Calculated properties

Calculations on an isolated W adatom on strained Pt(111) (in-plane ε_xx = ε_yy = −1.5%) with r²SCAN+rVV10 yield an E_hcp − E_fcc of 0.157 eV.